Computed values

At the DFT (PBEsol) level, monoclinic Ni2Ag5 in C2/m shows a density of electronic states g(E) within roughly 0.2 eV on either side of the Fermi level of 0.595 states/eV per atom, a Hill shear modulus of 39.15 GPa, a Young's modulus E in the Hill approximation of 107.4 GPa, a ν_H of 0.371, an isotropic aggregate V_P of 4.269 km/s and a transverse wave speed c_T in a polycrystalline solid of 1.931 km/s. At the r2SCAN+SOC level, rhombohedral Y2CuTe in R3m (on the lattice of Y2PdTe) shows a density of electronic states g(E) within roughly 0.2 eV on either side of the Fermi level of 0.757 states/eV per atom and a mean carrier speed at the Fermi energy of 2.941 10⁵ m/s. At the WC level, tetragonal AlTlBi2 in I-42d shows a density of electronic states g(E) within roughly 0.2 eV on either side of the Fermi level of 0.118 states/eV per atom. According to DFT (PBEsol), PdSnBi2 in Cmmm has a density of electronic states g(E) within roughly 0.2 eV on either side of the Fermi level of 0.570 states/eV per atom, a Hill shear modulus of 10.50 GPa, a Young's modulus E in the Hill approximation of 29.77 GPa, a ν_H of 0.417, an isotropic aggregate V_P of 2.723 km/s and a transverse wave speed c_T in a polycrystalline solid of 1.025 km/s. At the r2SCAN+SOC level, tetragonal Sc3Pt2Mg in P4/mmm shows a density of electronic states g(E) within roughly 0.2 eV on either side of the Fermi level of 0.578 states/eV per atom. At the OFR2 level, orthorhombic IST (In3SbTe2) in Immm shows a density of electronic states g(E) within roughly 0.2 eV on either side of the Fermi level of 0.301 states/eV per atom. According to HSE03, rhombohedral CuAuSn in R-3m has a density of electronic states g(E) within roughly 0.2 eV on either side of the Fermi level of 0.293 states/eV per atom. According to hybrid DFT (HSE06), Ti2MoAlN2 in Imm2 (at 8 GPa) has a density of electronic states g(E) within roughly 0.2 eV on either side of the Fermi level of 0.395 states/eV per atom. At the DFT-LDA level, monoclinic Ta2NbCN2 in Cm shows a density of electronic states g(E) within roughly 0.2 eV on either side of the Fermi level of 0.456 states/eV per atom. According to HISS, rhombohedral Ba2Mg3Ge in R-3m has a density of electronic states g(E) within roughly 0.2 eV on either side of the Fermi level of 0.511 states/eV per atom. According to DFT-LDA, Ti2Rh in I4/mmm (-0.5% biaxial strain in the (100) plane) has a density of electronic states g(E) within roughly 0.2 eV on either side of the Fermi level of 0.510 states/eV per atom and a mean carrier speed at the Fermi energy of 3.900 10⁵ m/s. According to DFT (PBEsol), cubic FeNi7 in Fm-3m has a density of electronic states g(E) within roughly 0.2 eV on either side of the Fermi level of 1.203 states/eV per atom, a spin polarization near E_F of -73.12 % and a largest atomic spin magnetic moment of 2.820 μB. According to BEEF-vdW, trigonal Zr2Ni4ZnAl in P-3m1 has a density of electronic states g(E) within roughly 0.2 eV on either side of the Fermi level of 0.719 states/eV per atom. According to hybrid DFT (HSE06), trigonal TiMo2AlN4 in P3m1 has a density of electronic states g(E) within roughly 0.2 eV on either side of the Fermi level of 0.319 states/eV per atom. According to hybrid DFT (HSE06), hexagonal Lu4SnC2Bi in P-6m2 has a density of electronic states g(E) within roughly 0.2 eV on either side of the Fermi level of 0.265 states/eV per atom, a Hill shear modulus of 55.47 GPa, a Young's modulus E in the Hill approximation of 138.1 GPa, an elastic constant C11 of 168.2 GPa, an elastic constant C12 of 53.67 GPa and an elastic constant C13 of 48.89 GPa. According to AM05, hexagonal V4GaSnC2 in P-6m2 has a density of electronic states g(E) within roughly 0.2 eV on either side of the Fermi level of 0.621 states/eV per atom. According to HSE12s, rhombohedral Ga4BP4Sb in R3m has a density of electronic states g(E) within roughly 0.2 eV on either side of the Fermi level of 0.042 states/eV per atom. At the DFT (r2SCAN) level, orthorhombic Ta2Ru3Al in Cmmm shows a density of electronic states g(E) within roughly 0.2 eV on either side of the Fermi level of 0.621 states/eV per atom, a direction-averaged ω_p of 3.816 eV and a ρ_0λ averaged over transport directions of 13.88 10⁻¹⁶ Ω m². At the DFT-LDA level, tetragonal NbVSi in P4/nmm shows a density of electronic states g(E) within roughly 0.2 eV on either side of the Fermi level of 0.541 states/eV per atom. At the AM05 level, LaIrGa3 in I4mm shows a density of electronic states g(E) within roughly 0.2 eV on either side of the Fermi level of 0.576 states/eV per atom. According to BLYP, orthorhombic LaZnInGa2 in Imm2 (on the lattice of LaAuInGa2) has a density of electronic states g(E) within roughly 0.2 eV on either side of the Fermi level of 0.408 states/eV per atom. According to mBEEF, ZrIrGe in P-6m2 has a density of electronic states g(E) within roughly 0.2 eV on either side of the Fermi level of 0.691 states/eV per atom and a mean carrier speed at the Fermi energy of 3.881 10⁵ m/s. According to DFT-LDA, Ta2Se in P4/nmm (-1.6% uniaxial strain along [110]) has a density of electronic states g(E) within roughly 0.2 eV on either side of the Fermi level of 0.678 states/eV per atom. According to MS-B86bl, cubic Nb6IrAl in Pm-3 (on the lattice of W6IrAl) has a density of electronic states g(E) within roughly 0.2 eV on either side of the Fermi level of 0.833 states/eV per atom.